- TaIn$_{2}$BiO$_{8}$ (Cmmm, #65), at 600 K: r²SCAN frequency at which the normalised accumulated lattice thermal conductivity for 100 nm crystallites reaches 50% 89 cm-1, frequency at which the normalised accumulated lattice thermal conductivity for 100 nm crystallites reaches 90% 236 cm-1
- BaAuZn2Ge (I4mm): PBEsol + spin-orbit coupling ρ (I ∥ a) at 300 K 23 μΩ-cm, resistivity ρ$_{c}$ at T = 300 K 17 μΩ-cm
- MgBaO$_{2}$ (P3$_{1}$21, #152), conduction electrons: HSE06 + spin-orbit coupling largest ratio of power factor to scattering time at 300 K 2.7 ×10¹⁰ W/(m K² s), largest ratio of power factor to scattering time at 600 K 7.4 ×10¹⁰ W/(m K² s), largest ratio of power factor to scattering time at 900 K 13 ×10¹⁰ W/(m K² s)
- Hg$_{2}$AgBSe$_{4}$ (I$\bar{4}$, #82): r2SCAN+rVV10 ΔE$_{f}$ -0.16 eV/atom